Calculated properties

According to HSE06 ΔSCF on r2SCAN+rVV10 geometries, a surface Si atom (bonded to 3 Si, and to Cl of the adsorbate; 0.3 Å below the adsorbate-free surface's top heavy atom) beside reacted SiMe2Cl2 (split into C2H6ClSi (on Si) and Cl (on Si)) on bare Si(100) slab with p(2×2) dimer buckling (coverage 0.85 × 10¹⁴ cm⁻²) (remark: its lab check passed, but had no case like this; other products may be lower) has an EB(Si 2p3/2) (adsorbate-free surface E_vac = 0, calibrated to one experimental line) of 105.17 eV and a Si 2p3/2 chemical shift referenced to the substrate's own Si 2p3/2 line of 0.88 eV.